Calculated properties

## tetragonal Ag2AuSbS4 (I-42m)
HSE06 results
calculated band gap: 0.79 eV

## triclinic In16Nb15WO48 (P1)
HSE06 results
calculated band gap: 0.65 eV

## triclinic Y16CoW7O48 (P1)
r2SCAN0 results
calculated band gap: 3.56 eV

## rhombohedral TlBi7Ge6O24 (R3)
r2SCANh results
calculated band gap: 2.88 eV